Formula, Symmetry, Theory, V/N [Å^3/atom]
MgTiF₆, No. 163, SevenNet-0 (machine-learned potential), 13